{"formula": "Pt₂AuZn₆ (010)", "sg": "C2/m, #12", "case": "3.8 Å film", "xc": "HSE12s", "calculated band gap [eV]": 0.00}
{"formula": "2H-chromium disulfide", "xc": "rVV10", "lattice constant a [Å]": 3.082, "lattice constant c [Å]": 12.26}
{"formula": "Y₂Hf₂N₃", "sg": "C2/m, #12", "case": "neutral yttrium-site vacancy, 35-atom cell, from the pure elements", "xc": "DFT (r2SCAN)", "defect formation energy [eV]": 3.78}
{"formula": "In6GaN7", "sg": "Imm2", "case": "neutral In interstitial, 28-atom cell, from the pure elements", "xc": "r2SCAN+D3(BJ)-ATM", "defect formation energy [eV]": 5.83}
{"formula": "Li2CuRhO4", "sg": "P2/m", "case": "neutral Li-on-Rh antisite, 32-atom cell", "xc": "r2SCAN+D3(BJ)", "net spin moment of the cell [μB]": 4, "largest spin moment on one atom [μB]": 0.729}
{"formula": "Sc₄Pt₂NiZn", "sg": "R3̄m, #166", "case": "scandium-site tantalum (14-fold site), 1 in 16", "xc": "mBEEF", "remark": "doubtful: it includes the strain energy of another functional's geometry", "substitution energy [eV]": 1.54}
{"formula": "ordered Mg₀.₅Zn₀.₅Se (110)", "sg": "I4̄2d, #122", "case": "6.2 Å film", "xc": "hybrid DFT (HSE06)", "calculated band gap [eV]": 3.33}
{"formula": "MnAl₂Ge", "sg": "Cmcm, #63", "xc": "DFT (LDA)", "net moment [μB/atom]": 0.00}
{"formula": "Zr3Al2O", "sg": "P4132", "case": "(001) surface, 5.5 Å film", "xc": "DFT (LDA)", "remark": "doubtful: it includes the strain energy of another functional's geometry", "surface energy [J/m2]": 2.09}
{"formula": "ZrTiAg", "case": "(101) slab, about 10 Å thick", "xc": "HSE12", "work function [eV]": 3.65}
{"formula": "ordered Hf₀.₅Zr₀.₅STe", "sg": "P2/m, #10", "case": "2D form, 2 layers", "xc": "r2SCAN+D3(BJ)", "cleavage energy [J/m2]": 0.36}
{"formula": "InGaSe2", "sg": "P3m1", "case": "sheet, 3 layers", "xc": "DFT (LDA)", "hole mass (harmonic mean over directions) [m_e]": 1.962}
{"formula": "YAlSi (101̄0)", "sg": "P6̄2m, #189", "case": "12.1 Å film", "xc": "rMS-RPBEl", "density of states within about 0.2 eV of the Fermi level [states/eV per atom]": 0.594}
{"formula": "Sr4Ca4MgAg3", "sg": "P1", "xc": "vdW-DF-cx", "density of states within about 0.4 eV of the Fermi level [states/eV per atom]": 0.829}
{"formula": "Sc2Cu2Sn", "sg": "P4/mbm", "case": "(100) surface, 3.5 Å film", "xc": "hybrid DFT (HSE06)", "work function [eV]": 3.59}
{"formula": "TaRh₃", "case": "(111) slab, about 11 Å thick, with Zn for the outermost Rh", "xc": "DFT (r2SCAN)", "work function [eV]": 4.73}